First-principles data

Compound & Space group & System & Method & Remark & Result \\
\hline
tetragonal Ag8Sb (silver antimonide) & I4/mmm, #139 & - & PET-OMat-S (machine-learned potential) & - & formation energy 0.0 eV per atom \\
monoclinic TeSe2 & C2/m, #12 & 2D slab, 3-layer & DFT (LDA) & - & electron affinity 4.5 eV \\
CoPt5 & Cmmm & - & MACE-MPA-0 (machine-learned potential) & - & volume 15 Å³ per atom \\
rhombohedral ZnSe (zinc selenide) & R3m, #160 & (11-20) face, 4.0 Å thick layer & DFT-HSE06 & - & mean distance to the nearest neighbour 2.381 Å; distance between the film's outermost nuclei 2.395 Å; shortest distance between two atoms 2.379 Å \\
Li2TlAsSe3S & Cm & - & SevenNet-0 (machine-learned potential) & doubtful: it relaxed to a cell whose proportions differ from the given one's by over 8% & formation energy -0.6 eV per atom \\
HfZrTiNi4As4 & Pm & - & BEEF-vdW & - & calculated band gap 0.0 eV \\
PdAu2Zn2 & R-3m & neutral Pd vacancy, 35-atom cell, from the pure elements & DFT-HSE06 & doubtful: it includes the strain energy of another functional's geometry & formation energy 1.5 eV \\
hexagonal NaBC(11-20) surface & P6_3/mmc, #194 & 8.4 Å thick layer & HLE17 & - & calculated band gap 1.7 eV \\
tetragonal MgBePb2P4 (magnesium beryllium lead phosphide) & I-4, #82 & - & LDA (VWN) & - & calculated band gap 0.2 eV \\
CaMg5As4 & P-3m1 & - & DFT-PBEsol & - & volume 22 Å³ per atom \\
Ca2MgPt4Al3 & P-4m2 & - & r2SCAN+D3(BJ)-ATM+SOC & - & density of states within about 0.4 eV of the Fermi level 0.387 states/eV per atom \\
rhombohedral Sr4Te3 (strontium telluride) & R-3m, #166 & neutral Te vacancy (site 2 of 2), 28 atoms/cell & DFT-r2SCAN & - & mean outward shift of the defect site's first shell of neighbours -0.069 Å; largest shift of a host atom 0.101 Å \\
tetragonal Fe2Co intermetallic & I4/mmm, #139 & (110) face, 4.0 Å thick layer & LDA+SOC & doubtful: it includes the strain energy of another functional's geometry & surface energy 2.8 J/m² \\
orthorhombic NdIrInAlGa3 & Fmmm, #69 & - & DFT-PBEsol & not the ground state & net magnetic moment 0.5 μB per atom \\
triclinic Ti2TaSi5Ge & P1, #1 & - & DFT-PBEsol & - & formation energy -0.6 eV per atom \\
monoclinic ordered Hf0.75Zr0.25O2 & Pm, #6 & N-for-O substitution (site 2 of 8), 1 out of 16 & DFT-PBEsol & - & net spin moment of the cell 1 μB; largest spin moment on one atom 0.630 μB \\